harmonic transition-state theory on r2SCAN+rVV10//rev-vdW-DF2 run on the reaction N2H4* → 2 NH2* on Ru(0001) precovered with 2.9 PF3 per nm², 1.02 nm² cell (remark: the same calculation in rev-vdW-DF2 missed its lab check on clean surfaces' barriers; any barrier to entering the layer is left out) finished: log10 γ (reaction probability per gas-phase collision with the surface, no blocking by the layer, 300 °C) = 0.0